Calculated properties

r2SCAN gives the (100) surface of YPd2Ge (Pnma) (ending in Y over Ge) a work function φ of 2.9 eV.

r2SCAN predicts that a (10-11)-oriented Pd3Te2 surface (R32, #155) (terminated by PdTe over Pd) has a displacement of surface palladium atoms away from the middle of the slab of -0.16 Å and a displacement of surface tellurium atoms away from the middle of the slab of 0.06 Å.